{"compound": "clean α-quartz SiO2(0001) with siloxane-bridge termination", "system": "etch step (*O)3SiF + HF(g) + HF(g) → (*O)2SiF2 + *OH + HF(g) (HF breaking the Si-O back bond, with a second HF as the proton's relay; once the site has reacted with 1 HF), 1.44 nm² surface cell", "method": "HSE06-D3(BJ)//r2SCAN+rVV10 with a CCSD(T) cluster correction", "remark": "r2SCAN+rVV10 missed its lab check on barriers; a better way to the gas may need less", "overall energy barrier (largest increase from any state to a subsequent one, including desorption) [eV]": 1.04}